First-principles data

Ge3S2Se in P-3m1, No. 164
functional: GGA-PBEsol
elastic constant C44: 74.46 GPa
Poisson's ratio (Voigt–Reuss–Hill average): 0.204
v_L (polycrystal): 5.277 km s⁻¹
v_t (polycrystal): 3.217 km s⁻¹
θ_D^el: 391.2 K

S5SeTi6 in P-6m2, No. 187
functional: PET-OMat-S (machine-learned potential)
elastic constant C44: 150.5 GPa
Poisson's ratio (Voigt–Reuss–Hill average): 0.208
v_L (polycrystal): 7.394 km s⁻¹
v_t (polycrystal): 4.491 km s⁻¹
θ_D^el: 596.8 K

C2GePb3 in P3m1, No. 156
functional: PET-OMat-S (machine-learned potential)
elastic constant C44: 18.81 GPa
Poisson's ratio (Voigt–Reuss–Hill average): 0.342
v_L (polycrystal): 3.038 km s⁻¹
v_t (polycrystal): 1.487 km s⁻¹
θ_D^el: 173.7 K

MgSn2SSe2 in P-3m1
functional: GGA-PBE
elastic constant C44: 35.82 GPa
Poisson's ratio (Voigt–Reuss–Hill average): 0.281
v_L (polycrystal): 4.256 km s⁻¹
v_t (polycrystal): 2.347 km s⁻¹
θ_D^el: 267.1 K